[MACE-MPA-0 (machine-learned potential)] monoclinic Bi2Ge2O7 in C2/m: enthalpy of formation = -1.66 eV atom⁻¹
[hybrid DFT (HSE06)] hexagonal MoTa2N3 in P-62m, neutral missing molybdenum atom (V(Mo)), 36-atom supercell: mean density of states in a window of roughly ±0.4 eV centred on EF = 0.200 states/eV per atom
[PET-OMat-S (machine-learned potential)] rhombohedral AlGaS3 in R3c: bulk modulus K = 89 GPa
[hybrid DFT (HSE06)] hexagonal AgAu3Pd3 in P63/m, neutral antisite silver on the palladium sublattice (Ag(Pd)), 28 atoms per supercell, pure elements as reference (remark: doubtful: it includes the strain energy of another functional's geometry): formation enthalpy = -0.09 eV
[DFT (PBEsol)] monoclinic Mo3W6Nb2 in C2/m, (110) slab, thickness t = 13.2 Å: work function φ = 4.44 eV
[hybrid DFT (HSE06)] CaCuAs in P-62m, (10-10) surface, 11.7 Å film: electron affinity χ = 2.17 eV
[hybrid DFT (HSE06)] Pb4Se3Te in Imm2, (100) surface, 6.2 Å film: valence band maximum below the vacuum level = 4.55 eV
[PBEsol+D3(BJ)] NaAlI4 in I-4: reciprocal of the direction-averaged inverse hole effective mass = 2.230 m₀
[DFT (PBEsol)] tetragonal Al5CoHf in P4/mmm, neutral antisite hafnium on the aluminum sublattice (Hf(Al)) (12-fold site), 28-atom supercell: mean density of states in a window of roughly ±0.4 eV centred on EF = 0.414 states/eV per atom
[DFT (PBEsol)] monoclinic CoFeMn2 in Cm: volume per atom = 10.0 Å³ per atom
[rSCAN] In3GaAs4 in Pm-3m: mean density of states in a window of roughly ±0.4 eV centred on EF = 0.474 states/eV per atom
[r²SCAN+SOC] monoclinic InPt2Ca2 in C2/c: mean density of states in a window of roughly ±0.2 eV centred on EF = 0.356 states/eV per atom